DFT results

Calculations on an In atom (bonded to 6 O; 3.91 Å from the defect) at interstitial H (charge -1; as H on metal; nearest metals Zn at 1.6 Å, In at 1.9 Å, Ga at 2.5 Å, Ga at 3.0 Å and Ga at 3.4 Å) in amorphous indium gallium zinc oxide with an atomic ratio of In:Ga:Zn = 1:1:2 with DFT (r2SCAN) (remark: not checked against measurements; a learned potential made the glass; usually not the lowest form at this charge; includes a lasting rearrangement of the glass; without the cell's charged background, about 0.2 eV higher per unit of positive charge; with the core hole its sign may differ) yield an initial-state In 1s binding-energy shift (relative to its element's mean in the defect-free film) of -0.44 eV and an initial-state In 1s binding-energy shift (relative to the same atom without the defect) of -0.12 eV.
With DFT (r2SCAN), we obtain for an In atom (bonded to 6 O; 3.00 Å from the defect) at an O vacancy holding one H (charge -1; as H on metal; the missing O was bonded to 1 In and 2 Ga; nearest metals Ga at 1.7 Å, Ga at 1.9 Å, In at 1.9 Å, In at 3.2 Å and In at 3.3 Å) in amorphous In-Ga oxide (In:Ga = 2:1) (remark: not checked against measurements; a learned potential made the glass; it may ionize in a larger cell; metals trap two of the electrons, and in HSE06 such forms are almost never as stable as charge +1; without the cell's charged background, about 0.2 eV higher per unit of positive charge; with the core hole its sign may differ) an initial-state In 1s binding-energy shift (relative to its element's mean in the defect-free film) of 0.10 eV and an initial-state In 1s binding-energy shift (relative to the same atom without the defect) of -0.07 eV.
With DFT (r2SCAN), we obtain for an In atom (bonded to 5 O; 3.19 Å from the defect) (the higher in shift of 2 such) at interstitial H (charge +1; as a hydroxyl; nearest metals In at 2.5 Å, In at 2.6 Å, In at 2.7 Å, In at 2.8 Å and In at 3.2 Å) in amorphous In-Zn oxide (In:Zn = 5:1) (remark: not checked against measurements; a learned potential made the glass; without the cell's charged background, about 0.2 eV higher per unit of positive charge; with the core hole its sign may differ) an initial-state In 1s binding-energy shift (relative to its element's mean in the defect-free film) of 0.10 eV and an initial-state In 1s binding-energy shift (relative to the same atom without the defect) of 0.14 eV.
With DFT (r2SCAN), we obtain for an In atom (bonded to 6 O; 3.95 Å from the defect) at an O vacancy with one H 2.5 Å away (charge -1; as H on metal; the missing O was bonded to 3 In; the metals nearest to the vacant site are In at 1.7 Å, In at 2.0 Å, In at 2.5 Å, In at 3.3 Å and In at 4.0 Å) in amorphous In2O3 (remark: not checked against measurements; a learned potential made the glass; it may ionize in a larger cell; metals trap two of the electrons, and in HSE06 such forms are almost never as stable as charge +1; without the cell's charged background, about 0.2 eV higher per unit of positive charge; with the core hole its sign may differ) an initial-state In 1s binding-energy shift (relative to its element's mean in the defect-free film) of -0.05 eV and an initial-state In 1s binding-energy shift (relative to the same atom without the defect) of 0.03 eV.
With DFT (r2SCAN), we obtain for an In atom (bonded to 5 O; to 6 O without the defect; 2.79 Å from the defect) at an O vacancy (charge 0; the missing O was bonded to 4 In; nearest metals In at 1.8 Å, In at 1.9 Å, In at 2.3 Å, In at 2.8 Å and Zn at 3.8 Å) in amorphous indium gallium zinc oxide with an atomic ratio of In:Ga:Zn = 3:1:1 (remark: not checked against measurements; a learned potential made the glass; the structure isn't a minimum in HSE06; includes a lasting rearrangement of the glass; with the core hole its sign may differ) an initial-state In 1s binding-energy shift (relative to its element's mean in the defect-free film) of 0.40 eV and an initial-state In 1s binding-energy shift (relative to the same atom without the defect) of 0.17 eV.
Calculations on an In atom (neighbours O at 2.11, 2.14, 2.18 and 2.27 Å; H at 1.76 Å; nearest metal Zn at 2.91 Å; 1.76 Å from the defect) at an O vacancy holding two H (charge 0; as two H on metals; the missing O was bonded to 2 In and 2 Zn; nearest metals In at 2.0 Å, Zn at 2.0 Å, Zn at 2.2 Å, In at 2.7 Å and Ga at 3.3 Å) in melt-quenched amorphous InGaZnO4 (quench rate 3 K/ps) with DFT (r2SCAN) (remark: not checked against measurements; a learned potential made the glass; with the core hole its sign may differ) yield an initial-state In 1s binding-energy shift (relative to its element's mean in the defect-free film) of 0.07 eV and an initial-state In 1s binding-energy shift (relative to the same atom without the defect) of 0.10 eV.
Calculations on an In atom (bonded to 5 O and 1 H; to 6 O without the defect; 2.36 Å from the defect) at an O vacancy with one H 3.6 Å away (charge -1; as H on metal; the missing O was bonded to 3 In and 1 Ga; the metals nearest to the vacant site are Ga at 1.3 Å, In at 1.7 Å, In at 2.6 Å, In at 2.6 Å and In at 3.7 Å) in amorphous indium-gallium oxide (3:1 In:Ga) with DFT (r2SCAN) (remark: not checked against measurements; a learned potential made the glass; metals trap two of the electrons, and in HSE06 such forms are almost never as stable as charge +1; without the cell's charged background, about 0.2 eV higher per unit of positive charge; with the core hole its sign may differ) yield an initial-state In 1s binding-energy shift (relative to its element's mean in the defect-free film) of -0.02 eV and an initial-state In 1s binding-energy shift (relative to the same atom without the defect) of 0.26 eV.
Calculations on an In atom (bonded to 5 O; 3.20 Å from the defect) at interstitial H (charge +1; as a hydroxyl; nearest metals Ga at 2.4 Å, In at 2.6 Å, Ga at 3.1 Å, Ga at 3.2 Å and In at 3.2 Å) in amorphous In-Ga oxide (In:Ga = 1:2) with DFT (r2SCAN) (remark: not checked against measurements; a learned potential made the glass; includes a lasting rearrangement of the glass; without the cell's charged background, about 0.2 eV higher per unit of positive charge; with the core hole its sign may differ) yield an initial-state In 1s binding-energy shift (relative to its element's mean in the defect-free film) of -0.24 eV and an initial-state In 1s binding-energy shift (relative to the same atom without the defect) of 0.06 eV.